{"formula": "Pt7Gd2Cs", "sg": "R-3m", "xc": "r²SCAN", "incompressibility [GPa]": 46}
{"formula": "NiSc2Si2", "sg": "P4/mbm", "xc": "r²SCAN", "net magnetic moment μ [μB per atom]": 0.00}
{"formula": "disodium peroxide", "sg": "Immm", "xc": "r²SCAN", "incompressibility [GPa]": 52}
{"formula": "Lu3CN", "sg": "P3m1", "xc": "HSE", "crystallographic density Dx [g/cm3]": 10.24, "formation energy with respect to competing phases [meV/atom]": 41}